{"compound": "Mg5Hg3", "space_group": "P63/mcm", "system": "neutral Hg-on-Mg antisite (5-fold site), 32-atom cell", "method": "r2SCAN", "density of states N(E) averaged over approximately E_F ± 0.4 eV [states/eV per atom]": 0.282}
{"compound": "ZrTiN", "space_group": "No. 31", "method": "LDA", "heat of formation [eV per atom]": -1.59}
{"compound": "GaAlSb2", "space_group": "No. 160", "system": "neutral antimony-on-aluminum antisite defect, 28-atom cell", "method": "PBE", "mean radial displacement of the defect's first coordination shell (positive outward) [Å]": 0.261, "maximum host-atom displacement [Å]": 0.280}
{"compound": "Be2PI", "space_group": "R3m", "system": "sheet, 3 layers", "method": "HSE06", "remark": "doubtful: the gap is so narrow that the bands may be crossed or inverted", "theoretical smallest valence-to-conduction band gap at the same k-point [eV]": 1.119}
{"compound": "Mg4ZnO5(100)", "space_group": "No. 12", "system": "12.9 Å film", "method": "LDA", "IP [eV]": 4.61}
{"compound": "Sb4Se3Te3", "space_group": "No. 12", "method": "PBE", "remark": "without LO-TO splitting", "highest optical phonon frequency at Γ [1/cm]": 183}
{"compound": "La4AlFe3O12", "space_group": "No. 229", "method": "PBE", "magnetic moment per atom [μB/atom]": 0.46}
{"compound": "rutile SnO2(001)", "space_group": "No. 136", "system": "8.0 Å film", "method": "vdW-DF-cx", "electron affinity χ [eV]": 5.87, "measured": "SnO2 (P42/mnm): electron affinity 4.8 eV"}